{"formula": "MnAlZrO₅", "sg": "Pbam", "xc": "r²SCAN+U", "calculated density [g/cm^3]": 5.22, "signed distance to the hull of all other phases (positive above) [meV per atom]": 98}
{"formula": "Cr₅B₂", "sg": "P4/mbm", "xc": "DFT (r2SCAN)", "calculated density [g/cm^3]": 6.25, "signed distance to the hull of all other phases (positive above) [meV per atom]": 298, "cohesive energy per atom [eV per atom]": 4.20, "total DOS at the Fermi energy [per eV per atom]": 0.61}
{"formula": "rock-salt HfN", "sg": "Fm-3m", "xc": "DFT (r2SCAN)", "calculated density [g/cm^3]": 13.80, "cohesive energy per atom [eV per atom]": 7.45, "total DOS at the Fermi energy [per eV per atom]": 0.298, "experiment": "density = 13.8 g/cm³, cohesive energy = 371 kcal/mol"}
{"formula": "Cu₂IrO₄", "sg": "P1̄", "xc": "DFT (r2SCAN)", "calculated density [g/cm^3]": 8.80, "signed distance to the hull of all other phases (positive above) [meV per atom]": 83, "cohesive energy per atom [eV per atom]": 4.52, "total DOS at the Fermi energy [per eV per atom]": 0.23}
{"formula": "V₂AgAl", "sg": "P4/nmm", "xc": "DFT (r2SCAN)", "calculated density [g/cm^3]": 6.50, "cohesive energy per atom [eV per atom]": 4.12, "total DOS at the Fermi energy [per eV per atom]": 0.44}
{"formula": "PbSn6GeS8", "sg": "R3", "case": "no spin", "xc": "r²SCAN+rVV10", "calculated density [g/cm^3]": 4.99, "cohesive energy per atom [eV per atom]": 3.74}
{"formula": "AgBi₂Te₄", "sg": "R3̄m", "xc": "r²SCAN+rVV10", "calculated density [g/cm^3]": 7.20, "signed distance to the hull of all other phases (positive above) [meV per atom]": 36, "cohesive energy per atom [eV per atom]": 2.78, "total DOS at the Fermi energy [per eV per atom]": 0.19}
{"formula": "Magnéli phase trivanadium pentoxide", "sg": "P2/c", "xc": "r²SCAN+U", "calculated density [g/cm^3]": 4.69, "signed distance to the hull of all other phases (positive above) [meV per atom]": -12, "experiment": "density = 4.76 g/cm³ (Magnéli phase)"}